DFT results

WC-type niobium nitride, Ni_Nb, 1 in every 18 substituted / HISS / density of states N(E) averaged over approximately EF ± 0.4 eV 0.086 states/eV per atom
Mg14CrGa (No. 187), neutral Cr_Mg (next to 1 Cr, 1 Ga and 10 Mg), supercell size: 32 atoms / PBEsol / density of states N(E) averaged over approximately EF ± 0.4 eV 0.436 states/eV per atom / spin polarisation near the Fermi level -9.14 % / net spin magnetic moment per cell 11.79 Bohr magnetons / highest spin magnetic moment among all atomic sites 3.892 Bohr magnetons
CaRu2Ga3 (Cmcm) / mTASK / density of states N(E) averaged over approximately EF ± 0.4 eV 0.485 states/eV per atom
Ta2PdC (No. 166), neutral V_Pd, supercell size: 28 atoms / r2SCAN / density of states N(E) averaged over approximately EF ± 0.4 eV 0.509 states/eV per atom
HfZr2PtTe8 (No. 156) / r2SCAN+D3(BJ) / density of states N(E) averaged over approximately EF ± 0.4 eV 0.231 states/eV per atom
TaW2MoP4 (No. 156), S_P (next to 3 Mo and 3 W), 1 in every 16 substituted / r2SCAN+D3(BJ)-ATM / density of states N(E) averaged over approximately EF ± 0.4 eV 0.393 states/eV per atom
VAu6Cu (No. 47), neutral vanadium on the Cu site, supercell size: 32 atoms / AM05 / density of states N(E) averaged over approximately EF ± 0.4 eV 0.830 states/eV per atom / spin polarisation near the Fermi level 10.90 % / net spin magnetic moment per cell 3.353 Bohr magnetons / highest spin magnetic moment among all atomic sites 2.541 Bohr magnetons
Hf2GaAl3 (R-3m) / HSE06 / density of states N(E) averaged over approximately EF ± 0.4 eV 0.254 states/eV per atom